Computed values

According to PBE0-D3(BJ)//ωB97X-D3(BJ), the gas-phase insertion AlF3 + SiHCl → Al(SiHClF)F2 (remark: the same calculation in ωB97M-V missed its lab check on activation energies) has an enthalpy of activation at 298 K (singlet pathway, from separated reactants) of -84.9 kJ mol⁻¹. At the RPBE on r2SCAN geometries level, zinc incorporated on the aluminum sublattice (Zn_{Al}) in Al3Ru2 (#139) (lowest-energy inequivalent site, rich limits bounded by the elemental phases or spontaneous vacancy formation, competing compounds not considered) (remark: not checked against measurements) shows a solution energy of Zn under Ru-rich conditions, relative to bulk Zn of 0.08 eV and a solution energy of Zn under Al-rich conditions, relative to bulk Zn of 1.20 eV. At the r2SCAN on HSE06 geometries level, phosphorus incorporated on the silicon sublattice neighboring chlorine incorporated on the carbon sublattice (P_{Si}–Cl_{C}) in 4H-SiC (4H polytype, charge +1, spin 1/2, on the hexagonal site of C and the hexagonal site of Si, about Cs symmetry, nucleus: Si with 4 C at 1.88 to 1.90 Å, 2.65 Å from the atom with the most spin, mean of 2 alike) shows an atomic spin population (Voronoi partitioning) of 0.051 electrons. At the rev-vdW-DF2 level, the band of the O-H stretch of hydrogen-bonded OH bonded to Si (2 modes per cell) at the reacting site before the step O-Hf(C5H5)(OH)2* + H2O → O-Hf(OH)3* + CpH (earlier: HfCp(NMe2)3 binds at O-H and loses NMe2 as HNMe2, then H2O replaces the grafted group's NMe2 with OH, releasing HNMe2 (twice)) on (101)-oriented alpha-cristobalite SiO2 with 4.9 Q3 Si-OH surface sites per nm² (computational cell 1.6 nm² in area) (remark: not checked against measurements) shows a surface-normal component of the infrared intensity per cell of 330 km/mol. According to HSE06 on r2SCAN geometries, an O atom (bonded to 2 Ga and 1 Zn; 3.09 Å from the defect) at an O vacancy (charge 0; the missing O was bonded to 3 Ga; nearest metals Ga at 1.5 Å, Ga at 1.9 Å, Ga at 2.1 Å, Zn at 3.2 Å and Zn at 3.6 Å) in amorphous Ga-Zn oxide (Ga:Zn = 1:1) (remark: such values missed their lab check; a learned potential made the glass; includes a lasting rearrangement of the glass) has a ¹⁷O quadrupole coupling constant (C_Q) of 5.88 MHz. According to r2SCAN with HSE06 band edges, rhenium incorporated on the silicon sublattice (Re_{Si}) in zinc-blende Ge0.5Si0.5 (#216) (remark: unreliable, as a larger cell changes the relaxation energy greatly) has a structural relaxation energy after a defect of charge 0 captures an electron of 0.14 eV. At the HSE06 level, a Ge vacancy near the SiO2/Si0.75Ge0.25(110) interface (Si0.75Ge0.25 strained to Si) (2.9 Å from interface 1 on the Si0.75Ge0.25 side, at a site with 1 Ge and 3 Si nearest neighbours) (remark: one site in one model; not converged with the cell's size; this method missed its lab check) shows a vertical CTL from q = 0 to q = -1 with respect to the Si0.75Ge0.25 VBM of 0.68 eV, a relaxation energy after the vertical transition from charge 0 to -1 of 0.19 eV, a vertical CTL from q = -1 to q = 0 with respect to the Si0.75Ge0.25 VBM of 0.34 eV, a relaxation energy after the vertical transition from charge -1 to 0 of 0.15 eV and a configuration coordinate displacement ΔQ for the 0/-1 transition of 2.7 amu^½ Å. According to rev-vdW-DF2, the SiH2Cl2 adsorbate on the Si termination of NbSi2(10-12) with an existing N(CH3)2 adlayer (3.9 N(CH3)2 nm⁻²) (slab area 1.53 × 10⁻¹⁴ cm² per cell) (remark: an adsorbed state may be short-lived; it may split as it lands) has a sum of net atomic Bader charges over the adsorbate of -0.01 e, an adsorbate-induced work function change of 0.27 eV and a highest harmonic wavenumber of the adsorbate of 2213 cm-1. At the PBEsol ΔSCF on r2SCAN+rVV10 geometries level, a surface O atom (bonded to Ga, and to Cl of the adsorbate; 0.3 Å above the adsorbate-free surface's top heavy atom) beside reacted Cl2 (split into Cl (on O) and Cl (on Ga)) on bare β-Ga2O3 (010) surface (0.73 nm⁻² coverage) (remark: its lab check passed, but had no case like this; the surface is metastable, as it has a lower form; other products may be lower; less sure, as electrons probably drifted into a level that the hole pulls down) shows an O 1s binding energy (referenced to the vacuum level of the adsorbate-free surface, calibrated to one measured line) of 538.73 eV and an EB(O 1s) − EB(substrate O 1s) of 2.30 eV. According to r2SCAN + T-matrix and Boltzmann transport, vanadium incorporated on the indium sublattice in InN (+2 charge state, 1 × 10²⁰ defects per cm³, at 300 K within the relaxation time approximation, excluding scattering by free carriers) (remark: this method missed its lab check on dopants that give free carriers; the defect's scattering is probably a little low; the change in the bonds probably reaches beyond the atoms calculated) has a frequency at which the cumulative κL reaches 50% of its total of 1.6 THz and a phonon mean free path ℓ at which the normalised accumulated κ is 50% of 480 nm. According to DD-PBE0 on HSE06 geometries, zirconium incorporated on the aluminum sublattice neighboring sulfur incorporated on the nitrogen sublattice (Zr_{Al}–S_{N}) in AlN (charge +1, spin 1/2, about Cs symmetry, nucleus: S with 3 Al at 2.20 Å and 1 Zr at 2.44 Å, part of the defect, 2.44 Å from the atom with the most spin) has a ³³S nuclear quadrupole coupling constant of 2.93 MHz and an atomic spin population (Voronoi partitioning) of 0.066 electrons. According to ωB97M-V/SMD//B3LYP-D4, the aqueous cleavage of the Si-O bond of Si(SiH3)3-OH (a cluster model of silicon) by OH⁻ (extra explicit waters: 3, etchant: 1 M, mechanism: associative) (remark: this method missed its lab check; the change with temperature is unreliable) has a Δ‡G at 80 °C (greatest increase from the reactants or any preceding local minimum) of 54.8 kJ mol⁻¹ and a log10 of the per-bond transition state theory rate in s⁻¹ at 80 °C in 1 M etchant of 4.8. According to rev-vdW-DF2, Al at the coincidence interface of Cu(111) with two sheets of 2H-MoS2 (one solute per 1.04 nm² of interface, lattice-matched at 19:12 surface cells with a 6.6° twist, mismatch strain of -0.2% and -0.2% taken up by MoS2) (remark: not checked against measurements; an idealized interface, with no sites tried inside the MoS2) has a lowest segregation energy, referenced to a substitutional site in bulk Cu (negative values favour segregation) of 0.07 eV. At the harmonic transition-state theory on RPBE//rev-vdW-DF2 level, the decomposition of surface-bound CH3CH2CH3 to surface-bound CH3CH2CH2 and hydrogen adatom on Rh(100) (remark: the reactant is unbound in this method, so this means little) shows a log10 k_fwd (s⁻¹) at 200 °C of 5.9, a log10 k_fwd (s⁻¹) at 300 °C of 6.9 and a log10 k_fwd (s⁻¹) at 400 °C of 7.7. According to r2SCAN with half a core hole, an O atom (neighbours Ga at 1.84 Å (which has 4 O), Ga at 1.94 Å (5 O), Zn at 2.03 Å (5 O), Zn at 2.15 Å (5 O)) in amorphous Ga-Zn oxide (Ga:Zn = 2:1) (defect-free, quenched sample 2, 1 eV broadening, energy scale calibrated to ZnO's measured peak) (remark: not checked against measurements; a learned potential made the glass) has a peak absorption cross section at the oxygen K edge (1st peak out of 3) of 1.04 Mb, an O K-edge XAS peak cross-section (peak 2 of 3) of 0.98 Mb and an O K-edge NEXAFS cross section at the 3rd of 3 maxima of 0.97 Mb. According to RPBE//rev-vdW-DF2, PH3 adsorbed on the Si-terminated (10-11) surface of hexagonal MoSi2 (remark: the same calculation in rev-vdW-DF2 missed its lab check on binding energies) has an adsorption Gibbs free energy ΔG_ads(T, p) at T = 200 °C and p = 10 Pa, harmonic approximation of 0.82 eV, an adsorption Gibbs free energy ΔG_ads(T, p) at T = 300 °C and p = 10 Pa, harmonic approximation of 1.06 eV and an adsorption Gibbs free energy ΔG_ads(T, p) at T = 400 °C and p = 10 Pa, harmonic approximation of 1.30 eV. According to rev-vdW-DF2, the Co(CH2CHCH2)(CO)3* → Co(CO)3* + CH2CHCH2* step on a mixed Co/Si-terminated CoSi(100) slab carrying 2.6 co-adsorbed CH2CHCH2 per nm² beforehand (slab area 1.56 × 10⁻¹⁴ cm² per cell) (remark: this method missed its lab check on clean surfaces' barriers) has a barrier height from the adsorbed reactant to the transition state of 1.18 eV and a transition-state energy relative to that on the clean surface, both referenced to the gas phase of 0.46 eV. At the transition-state theory on RPBE level, a single iridium adatom at a close-packed step of Ni(100) (remark: the same calculation in r2SCAN+rVV10 missed its lab check on barriers; the adatom is metastable, as it's lower once it enters or rearranges the surface) shows a terrace site-to-site jump frequency per path at 25 °C of 1.8e-07 s⁻¹, a terrace site-to-site jump frequency per path at 100 °C of 0.0013 s⁻¹, a terrace site-to-site jump frequency per path at 250 °C of 31 s⁻¹ and a terrace site-to-site jump frequency per path at 400 °C of 8200 s⁻¹. According to HSE06, a regular O atom (as a self-trapping site) near the interface of amorphous Al2O3 on amorphous InGaZn4O7 (interface 2, depth 2.5 Å into a-InGaZn4O7, 3 indium neighbors) (remark: one site in one model; shallow levels aren't counted) has a stable charge state across the a-InGaZn4O7 band gap of 0.00 e. At the HSE06 on r2SCAN geometries level, an O atom (bonded to 3 In and 1 Zn at 2.11 to 2.47 Å) in indium zinc oxide (amorphous, 2 In per 1 Zn) (pristine structure from quench run 8) (remark: such values missed their lab check; a learned potential made the glass) shows a ¹⁷O quadrupole coupling constant (C_Q) of 2.69 MHz. According to r2SCAN-D4/SMD//B3LYP-D4, the OH⁻-induced splitting of the Si–N bond of the water-solvated silicon nitride cluster Si(NH2)3-NH2 (without additional explicit water molecules, etchant 1 mol L⁻¹, associative route) (remark: this method missed its lab check; with so few waters the separated reactants lie too high, so the etchant seems too reactive) has a relative Gibbs energy of the pre-reactive complex (25 °C, separated reactants as zero) of 13.2 kJ mol⁻¹, a Gibbs free energy of the first transition state (Si-O bond formation) relative to the separated reactants at 25 °C of 53.2 kJ mol⁻¹, a G_rel of the intermediate (adduct, 25 °C, separated reactants as reference) of 23.8 kJ mol⁻¹, a relative Gibbs energy of TS2 (Si-N cleavage and H transfer, 25 °C, separated reactants = 0) of 72.3 kJ mol⁻¹ and a Gibbs free energy of the product complex relative to the separated reactants at 25 °C of -52.0 kJ mol⁻¹. At the optB88-vdW//rev-vdW-DF2 level, SiCl2CH3 adsorbed on Si/Ti-terminated C54-TiSi2(131) (axes a < b < c) (remark: the same calculation in rev-vdW-DF2 missed its lab check; some starts fell apart, so it may be short-lived) shows an E_f (vs. CH4(g), SiH4(g), HCl(g), H2(g)) of -3.51 eV. According to PBEsol on r2SCAN+rVV10 geometries, a short-circuited TiN(111)/Hf0.5Zr0.5O2(001)/TiN(111) capacitor with a polar Pca2_1 film and Ti-terminated electrodes (film of 8 cation layers, ordered alloy, rock-salt TiN strained to the film lattice, abrupt monodomain model, polarization zero in cubic fluorite, O deficit of 1/6 per outermost cation at the top interface, polarization pointing away from the top interface) (remark: not checked against measurements; the film became distorted at an interface) has an E⊥ in the film (normal to the film plane, negative if opposing P) of -2.6 MV/cm. At the HSE06 level, arsenic incorporated on the gallium sublattice (As_{Ga}) in ordered Ga0.5Al0.5Sb (#115) (ordered alloy) (remark: a charge may not be stable; spin-orbit coupling matters here, and is left out) shows a (+/2+) double donor level above the valence band of 0.14 eV and a (+/2+) double donor level below the conduction band of 0.95 eV.